compound & symmetry & method & result \\
\hline
silver indium fluoride (Ag3InF6) & No. 14 & DFT-r2SCAN & calculated smallest direct band-gap energy Eg,dir 1.26 eV \\
Pd6GeAs2 & No. 189 & DFT-r2SCAN & R(450 nm) 53 %; R(550 nm) 58 %; R(633 nm) 59 %; R(650 nm) 58 % \\
yttrium iron germanide (YFe3Ge2) & No. 194 & DFT-r2SCAN & electron occupation of the 4p subshell per germanium atom 3.2; occupied Ge 4p band center relative to the Fermi level -3.52 eV \\
Nb2Ru3Pd3 intermetallic & No. 47 & DFT-r2SCAN & bare plasma frequency ωpl 4.91 eV; √⟨v_F²⟩ 4.56 ×10⁵ m/s; ρλ 10.5 ×10⁻¹⁶ Ω m²; minimum plasma frequency 3.85 eV; largest principal plasma frequency 5.67 eV; best-axis ρλ 7.64 ×10⁻¹⁶ Ω m² \\
Y2H2S & No. 164 & DFT-r2SCAN & average Bader volume of Y 15.9 Å3; average Bader volume of H 9.9 Å3; average Bader volume of S 25.7 Å3 \\
Ta2V4C3As3 & C2/c & DFT-r2SCAN & magnitude of the V spin magnetic moment with spin-orbit coupling 0.51 μB \\
NdCu2Ge2 & I4/mmm & DFT-r2SCAN & electron occupation of the 5d subshell per neodymium atom 2.3; occupied Nd 5d band center relative to the Fermi level -2.71 eV; electron occupation of the 3d subshell per copper atom 9.7; occupied Cu 3d band center relative to the Fermi level -3.52 eV; electron occupation of the 4s subshell per germanium atom 1.4; occupied Ge 4s band center relative to the Fermi level -9.18 eV \\
cesium scandium fluoride (Cs3ScF6) & No. 14 & DFT-r2SCAN & electron effective mass for density of states calculations 0.49 m_e; conduction-band effective DOS at 300 K 8.5e+18 per cm³; E_CB2 − E_CB1 0.39 eV; valence-band hole effective mass 21 m_e; hole density-of-states effective mass 18 m_e; NV (300 K) 1.9e+21 per cm³ \\